DFT results

With TASK, we obtain for defect complex of an oxygen vacancy and an added sulfur atom near the a-SiO2/a-InGaZnO4 heterointerface (model 2) (0.5 Å into the a-InGaZnO4 from interface 1) (remark: one site in one model; one charge is only metastable; the glass itself may hold the carrier; includes a wider rearrangement of the stack; the same calculation in HSE06 missed its lab check) a thermodynamic charge-state transition energy (+1/0) measured from the valence band top of amorphous InGaZnO4 of -0.30 eV.
With HISS, we obtain for an O vacancy with added S near the interface of amorphous Al2O3 on amorphous InGaZnO4 (0.2 Å into the amorphous InGaZnO4 from interface 1) (remark: one site in one model; a metastable level in HSE06; the same calculation in HSE06 missed its lab check) a thermodynamic charge-state transition energy (+3/+2) measured from the valence band top of amorphous InGaZnO4 of 1.75 eV and a thermodynamic charge-state transition energy (+1/0) measured from the valence band top of amorphous InGaZnO4 of 2.02 eV.